## Zr<sub>3</sub>PbO<sub>8</sub> [I-42m], p-type transport
r²SCAN + SOC results
Seebeck coefficient at 900 K (doping 1e+18 per cm³): 907 μV/K
Seebeck coefficient at 900 K (doping 1e+19 per cm³): 709 μV/K
Seebeck coefficient at 900 K (doping 1e+20 per cm³): 511 μV/K
Seebeck coefficient at 900 K (doping 1e+21 per cm³): 314 μV/K

## Sc4C3 [I-43d], electrons
r²SCAN + SOC results
remark: The undoped crystal's own electrons and holes change the coefficient by 10 μV/K or more up to 10¹⁸ per cm³ at 600 K and up to 10¹⁹ at 900 K, and the second set's often at heavier doping and lower temperature too. Those values, of which some even have their sign reversed, hang on the gap, and on giving electrons and holes the same relaxation time. r2SCAN usually makes a gap too narrow. HSE06 gives these bands a gap of 1.01 eV
Seebeck coefficient at 900 K (doping 1e+18 per cm³): 234 μV/K
Seebeck coefficient at 900 K (doping 1e+19 per cm³): -167 μV/K
Seebeck coefficient at 900 K (doping 1e+20 per cm³): -347 μV/K
Seebeck coefficient at 900 K (doping 1e+21 per cm³): -195 μV/K

## VBaO<sub>3</sub>Cl [Pnma], electrons as charge carriers
HSE06 + SOC results
Seebeck coefficient at 900 K (doping 1e+18 per cm³): -750 μV/K
Seebeck coefficient at 900 K (doping 1e+19 per cm³): -551 μV/K
Seebeck coefficient at 900 K (doping 1e+20 per cm³): -353 μV/K
Seebeck coefficient at 900 K (doping 1e+21 per cm³): -155 μV/K

## Al<sub>2</sub>Mg<sub>2</sub>S<sub>5</sub> [P-3m1], electrons as charge carriers
r²SCAN + SOC results
Seebeck coefficient at 900 K (doping 1e+18 per cm³): -701 μV/K
Seebeck coefficient at 900 K (doping 1e+19 per cm³): -503 μV/K
Seebeck coefficient at 900 K (doping 1e+20 per cm³): -307 μV/K
Seebeck coefficient at 900 K (doping 1e+21 per cm³): -123 μV/K

## YInS2 [R3m], electrons
HSE06 + SOC results
Seebeck coefficient at 900 K (doping 1e+18 per cm³): -768 μV/K
Seebeck coefficient at 900 K (doping 1e+19 per cm³): -571 μV/K
Seebeck coefficient at 900 K (doping 1e+20 per cm³): -374 μV/K
Seebeck coefficient at 900 K (doping 1e+21 per cm³): -186 μV/K

## Be<sub>8</sub>Na<sub>6</sub>O<sub>11</sub> [P-1], p-type transport
HSE06 + SOC results
Seebeck coefficient at 900 K (doping 1e+18 per cm³): 826 μV/K
Seebeck coefficient at 900 K (doping 1e+19 per cm³): 627 μV/K
Seebeck coefficient at 900 K (doping 1e+20 per cm³): 429 μV/K
Seebeck coefficient at 900 K (doping 1e+21 per cm³): 230 μV/K

## Au3P11 [Cm], electrons
HSE06 + SOC results
Seebeck coefficient at 900 K (doping 1e+18 per cm³): -648 μV/K
Seebeck coefficient at 900 K (doping 1e+19 per cm³): -477 μV/K
Seebeck coefficient at 900 K (doping 1e+20 per cm³): -282 μV/K
Seebeck coefficient at 900 K (doping 1e+21 per cm³): -106 μV/K

## AlRbF<sub>4</sub> [P4/mmm], p-type transport
HSE06 + SOC results
Seebeck coefficient at 900 K (doping 1e+18 per cm³): 901 μV/K
Seebeck coefficient at 900 K (doping 1e+19 per cm³): 702 μV/K
Seebeck coefficient at 900 K (doping 1e+20 per cm³): 504 μV/K
Seebeck coefficient at 900 K (doping 1e+21 per cm³): 306 μV/K